Formula	Symmetry	Case	Functional	Result
YFe6Ga6	Immm	neutral missing iron atom (site 1 of 2), cell size N_atoms = 26	r2SCAN	N(E) within ~0.4 eV of E_F 0.540 states/eV per atom; near-E_F spin polarization -16.57 %; total spin moment per cell 25.04 μ_B; maximum local spin moment 2.598 μ_B
Pt5Se7Te3	P3m1	neutral missing platinum atom (site 2 of 5), cell size N_atoms = 45	LDA	N(E) within ~0.4 eV of E_F 0.335 states/eV per atom
TaWMoP3	Pmm2	neutral missing tantalum atom (site 1 of 2), cell size N_atoms = 48	PBEsol	N(E) within ~0.4 eV of E_F 0.361 states/eV per atom
SrCuSi3	I4mm	germanium-on-silicon substitution (5-fold site), 1 out of 27	r²SCAN+D3(BJ)-ATM	N(E) within ~0.4 eV of E_F 0.206 states/eV per atom
Hf3Cr2FeAu3Si6	F222	-	PBEsol	N(E) within ~0.4 eV of E_F 0.670 states/eV per atom; near-E_F spin polarization -19.16 %; maximum local spin moment 1.497 μ_B; HfFeAuSi2–HfCrAuSi2 mixing energy (I-4m2 endmembers as reference) 1.653 meV/atom
AgCu3Al3	R3m	-	MS-B86bl	N(E) within ~0.4 eV of E_F 0.290 states/eV per atom
CaY2ZrAs4	P2/m	Si substituting for As (next to 1 Ca, 3 Y and 2 Zr), 1 in 16	SOGGA	N(E) within ~0.4 eV of E_F 0.261 states/eV per atom
Zr10Ga6N	P-31m	neutral missing zirconium atom (site 3 of 3), cell size N_atoms = 34	HSE06	N(E) within ~0.4 eV of E_F 0.593 states/eV per atom
Cu3SbS4	P-43m	-	vdW-DF2	N(E) within ~0.4 eV of E_F 0.338 states/eV per atom
β-diniobium carbide	-	titanium-on-niobium substitution, 1 out of 18	LDA	N(E) within ~0.4 eV of E_F 0.550 states/eV per atom
LiRuO3	C2/m	N substituting for O (site 2 of 2), 5.56% N	HSE06	N(E) within ~0.4 eV of E_F 0.111 states/eV per atom
NbRuNiAl	F-43m	Fe substituting for Ru, 1 in 8	HSE06	N(E) within ~0.4 eV of E_F 0.064 states/eV per atom; near-E_F spin polarization 90.58 %; total spin moment per cell 16 μ_B; maximum local spin moment 1.919 μ_B
TiHf2NbO8	P1	-	PBEsol+U	N(E) within ~0.4 eV of E_F 0.188 states/eV per atom; near-E_F spin polarization 53.23 %; maximum local spin moment 0.633 μ_B
Nb2B3	Cmcm	-	r²SCAN+SOC	N(E) within ~0.4 eV of E_F 0.275 states/eV per atom
SnSiGe4C2	Pm	-	GFN1-xTB (tight binding)	N(E) within ~0.4 eV of E_F 0.252 states/eV per atom
Sn3Ge2	Imm2	-	AM05	N(E) within ~0.4 eV of E_F 0.104 states/eV per atom
Sc2ZnGa	P4/mmm	-	PBEsol	N(E) within ~0.4 eV of E_F 0.653 states/eV per atom
Ti3Zn3N	Fd-3m	cadmium-on-zinc substitution (12-fold site), 1 out of 12	r2SCAN	N(E) within ~0.4 eV of E_F 0.681 states/eV per atom
YNi2Zn	Pmma	Pd substituting for Ni (11-fold site), 12.5% Pd	BEEF-vdW	N(E) within ~0.4 eV of E_F 0.699 states/eV per atom
In3N2As	Cm	-	HSE12	N(E) within ~0.4 eV of E_F 0.049 states/eV per atom
TiHf2TaSe8	P2/m	antimony-on-selenium substitution (site 2 of 4), 1 out of 16	r²SCAN+D3(BJ)	N(E) within ~0.4 eV of E_F 0.311 states/eV per atom
W4Ag	I4/m	palladium-on-silver substitution, 1 out of 5	rMS-RPBEl	N(E) within ~0.4 eV of E_F 0.794 states/eV per atom
V4C2Si	Cmcm	-	SOGGA	N(E) within ~0.4 eV of E_F 0.601 states/eV per atom
Ba2MgBiO6	Fm-3m	calcium-on-magnesium substitution, 1 out of 4	PBEsol	N(E) within ~0.4 eV of E_F 0.717 states/eV per atom
In4Ga3AlSe8	P-42m	neutral missing selenium atom (next to 2 Ga), cell size N_atoms = 32	PBEsol	N(E) within ~0.4 eV of E_F 0.144 states/eV per atom
MoPtNi2	Pnma	-	r2SCAN	N(E) within ~0.4 eV of E_F 0.747 states/eV per atom
Pt2Ni2Cu2Al9	P-3m1	neutral missing nickel atom, cell size N_atoms = 45	rev-vdW-DF2	N(E) within ~0.4 eV of E_F 0.237 states/eV per atom
Fe4CoNi15	P4/mmm	-	PBEsol	N(E) within ~0.4 eV of E_F 0.982 states/eV per atom; near-E_F spin polarization -64.66 %; Voigt–Reuss–Hill shear modulus 108.6 GPa; VRH-averaged elastic modulus E 280.8 GPa; elastic stiffness constant C11 319.1 GPa; elastic stiffness constant C12 182.6 GPa
Sn3Si4C3	Cm	neutral carbon on the silicon site (next to 4 Si), cell size N_atoms = 30	HSE06	N(E) within ~0.4 eV of E_F 0.177 states/eV per atom
titanium monoxide	P-62m	lutetium-on-titanium substitution (3-fold site), 1 out of 18	SOGGA	N(E) within ~0.4 eV of E_F 0.166 states/eV per atom
Ti3Nb2Al2	R-3m	-	r2SCAN	N(E) within ~0.4 eV of E_F 0.995 states/eV per atom
W3Mo	P4/mmm	neutral molybdenum on the tungsten site (next to 4 Mo and 4 W), cell size N_atoms = 32	PBEsol	N(E) within ~0.4 eV of E_F 0.527 states/eV per atom